Simulation summary

compound, symmetry, case, theory, formation energy [eV per atom]
KTl3CrF5, "R-3m, No. 166", -, r2SCAN+U, -1.80
Rb2ScBr3Cl2, "P21, No. 4", non-spin-polarized, PBE, -1.88
potassium hexafluorostannate(IV) (K2SnF6), "Fm-3m, No. 225", -, r2SCAN+U, -2.96
TaRhP, Pnma, -, r²SCAN, -0.85
CaV2B6, "P6/mmm, No. 191", -, PBE, -0.57
CoMnO2(OH)2, Pm, -, r²SCAN, -1.43
Cs2TeAt4I2, "I4/mmm, No. 139", -, r2SCAN+rVV10, -0.85
MgMnPb, "P4/nmm, No. 129", -, r²SCAN, -0.04